| crystal | symmetry | case | method | remark | result |
|---|---|---|---|---|---|
| gaseous bis(cyclopentadienyl)dimethyltitanium (TiCp2Me2) | - | Ti atom (bonded to 12 C), isolated molecule | r²SCAN ΔSCF on r²SCAN+rVV10 geometries | its calibration, in a metal, may not carry over; less sure for a transition metal in a compound | core-level Ti 2p3/2 binding energy (from the vacuum level, calibrated to one measured line) 461.07 eV |
| the gas-phase dissociation Si2F6 → SiF3 + SiF3 | - | parent molecule: hexafluorodisilane | CCSD(T)//ωB97X-D3(BJ) | not checked against measurements | bond dissociation energy at 0 K 3.71 eV |
| N at the coincidence interface of Ir(111) with N-terminated wurtzite AlN(000-1) | - | one solute atom per 0.77 nm², matched at 4:3 surface cells, rotated by 30°, AlN strained by 1% and 1% | DFT-PBEsol | the same calculation in r2SCAN missed its lab check; an idealized interface, with no sites tried inside the AlN; includes a transfer of charge that parted faces wouldn't have | Rice-Wang change in the work of separation per solute atom (negative if embrittling) (solute on the AlN fracture surface) -1.62 eV |
| orthorhombic zirconium disilicide | Cmcm, #63 | complex of one Zr atom on an Si site and one Si vacancy | RPBE | the same calculation in r2SCAN missed its lab check on diffusion in compounds; a lower path may exist | migration barrier (along a) 2.10 eV; activation energy of diffusion, formation plus migration (along a, stoichiometric crystal at 300 °C) 6.04 eV; migration barrier (along b) 2.36 eV; activation energy of diffusion, formation plus migration (along b, stoichiometric crystal at 300 °C) 6.30 eV |
| Si(100)-(2×1), with one H on each dimer atom | - | band of the bend of SiH bonded to three Si (16 modes per cell), 1.2 nm² cell | r²SCAN+rVV10 | not checked against measurements; this method's intensities are noisy on Si and Ge, and weak ones by twofold or more | infrared intensity (per cell, field normal to the surface) 1.7 km/mol |
| gas-phase dissociation GeCl3(NMe2) → GeCl2(NMe2) + Cl | - | - | PBE0-D3(BJ)//ωB97X-D3(BJ) | not checked against measurements | bond dissociation energy at 0 K 3.68 eV |
| antipolar orthorhombic HfO2 (space group Pbca) in which zirconium substitutes for 75% of the cations by filling consecutive cation layers one at a time (layers normal to b of the polar phase) | - | stress-free, Zr24Hf8O64 cell | r²SCAN+rVV10 | not checked against measurements | energy relative to the polar Pca21 phase -15.3 meV per formula unit |
| alpha-quartz SiO2 | P3221 | C on O's site, net spin 0 μB at charge +2 and 1 μB at charge +1 | HISS | one charge is never the lowest (negative U); such values missed their lab check | emission width at 0 K (electron capture at charge +2) 0.81 eV; emission width at 0 K (hole capture at charge +1) 0.81 eV |
| gaseous AlCl2(NiPr2) | - | name: dichloro(diisopropylamido)aluminium | ωB97M-V without VV10//ωB97X-D3(BJ) | - | dipole moment 2.75 D |
| the gas-phase dissociative ionization e⁻ + TiCl3(NCO) → TiCl3⁺ + NCO + 2 e⁻ | - | - | r²SCAN-D4//ωB97X-D3(BJ) | not checked against measurements | thermochemical threshold energy at 0 K 12.89 eV |
| wurtzite GaN with Zn on 8.33% of the cation sites and Zr on 8.33% of the cation sites | - | (0001) film at -2% biaxial strain, one quasi-random Ga40Zn4Zr4N48 cell | DFT-PBEsol | not checked against measurements | electromechanical coupling kt² 1.6 % |
| gas-phase conversion of Ir(CH2CHCH2)(CO)3 to Ir(NH2NH)(CO)3 via protonolysis by N2H4 with release of CH3CHCH2 | - | - | ωB97M-V//ωB97X-D3(BJ) | this method missed its lab check on activation energies | activation enthalpy at 298 K (from separated reactants, singlet path) 71.6 kJ/mol |